DFT results

SnAg2TeS2 in #44 | r2SCAN+rVV10 | ΔE_f -0.2 eV atom⁻¹
Cu2ZrP2 in #164 | DFT-r2SCAN | ΔE_f -0.8 eV atom⁻¹
Ni6O7 in #2 | r2SCAN+U | ΔE_f -1.1 eV atom⁻¹
Si2Se in #59 | DFT-r2SCAN | ΔE_f -0.1 eV atom⁻¹